Computed values

SrSnZnSb₂ (space group Cmc2₁) was studied in LDA (remark: doubtful: it includes the strain energy of another functional's geometry), where its E_f equals -0.40 eV per atom.
InGa5P6 (space group Pmm2) (+0.75% shear strain between [100] and [010]) was studied in LDA (remark: doubtful), where its electron effective mass m* equals 0.09 m_0.